Simulation summary

BP, 2D sheet by DFT-HSE06 → CBM depth below vacuum 4.07 eV
WTe2, sheet, two layers, turned 180°, Te over W by DFT-HSE06 → CBM depth below vacuum 3.49 eV
WSeTe, 2D sheet, bilayer, one layer rotated by 180°, Se directly above Te by rev-vdW-DF2 (remark: doubtful) → CBM depth below vacuum 3.40 eV
Sb<sub>2</sub>SeTe<sub>2</sub>, 2D sheet, parallel-stacked bilayer, Te on top of Te by PBEsol+D3(BJ) (remark: doubtful) → CBM depth below vacuum 4.78 eV
WS<sub>2</sub>, 2D sheet, bilayer, one layer rotated by 180°, S directly above W by PW91 → CBM depth below vacuum 3.97 eV
SnS<sub>2</sub>, 2D sheet, parallel-stacked bilayer, S on top of S by PBEsol+D3 → CBM depth below vacuum 5.38 eV
Bi<sub>2</sub>S<sub>3</sub>, 2D sheet, parallel-stacked bilayer, S on top of S by rev-vdW-DF2 → CBM depth below vacuum 5.51 eV
GeC, sheet, two layers, turned 180°, C over Ge by SCAN → CBM depth below vacuum 3.03 eV
BiSbSe<sub>2</sub>Te, 2D sheet, bilayer, one layer rotated by 180°, Se directly above Sb by PBE+D3 → CBM depth below vacuum 4.67 eV
CdCl2, sheet, two layers, turned 180°, Cl over Cl by PBE+D3(BJ) → CBM depth below vacuum 4.17 eV
GaSe, 2D sheet, two monolayers stacked with a 180° twist, selenium over hollow sites by r2SCAN+D3(BJ) → CBM depth below vacuum 3.81 eV
Sb<sub>2</sub>Se<sub>2</sub>Te, 2D sheet, bilayer, 0° twist, Se atop Te by DFT (LDA) → CBM depth below vacuum 4.94 eV
SnSb2Te4, sheet, two layers, turned 180°, Te over Sb by DFT (LDA) (remark: doubtful) → CBM depth below vacuum 4.59 eV
WSSe, 2D sheet, bilayer, one layer rotated by 180°, S directly above Se by HSE06@PBE (remark: doubtful) → CBM depth below vacuum 2.96 eV
WSTe, 2D sheet, bilayer, 0° twist, S atop Te by DFT-r2SCAN (remark: doubtful) → CBM depth below vacuum 3.00 eV
GaS, 2D sheet, bilayer, 0° twist, S atop Ga by DFT (LDA) → CBM depth below vacuum 4.13 eV
InS, sheet, two layers, turned 180°, S over In by r2SCAN+rVV10 → CBM depth below vacuum 4.55 eV
SnSSe, 2D sheet, parallel-stacked bilayer, Se on top of Se by HSEsol (remark: doubtful) → CBM depth below vacuum 5.46 eV
PtSe2, sheet, two layers, parallel, Se over a deeper Se by DFT (LDA) → CBM depth below vacuum 4.82 eV
MoTe<sub>2</sub>, 2D sheet, bilayer, parallel stacking, Te above a hollow site by DFT (LDA) (remark: doubtful) → CBM depth below vacuum 4.03 eV
ordered InTe<sub>0.5</sub>Se<sub>0.5</sub>, 2D sheet by optB88-vdW (remark: doubtful) → CBM depth below vacuum 3.87 eV
InGaSeTe, 2D sheet, bilayer, one layer rotated by 180°, Se directly above In by PBE0@PBE (remark: doubtful) → CBM depth below vacuum 4.05 eV
HfSe<sub>2</sub>, 2D sheet, two monolayers stacked with a 180° twist, selenium over hollow sites by DFT (LDA) → CBM depth below vacuum 5.93 eV
PbBr<sub>2</sub>, 2D sheet by HSE06@PBE → CBM depth below vacuum 3.95 eV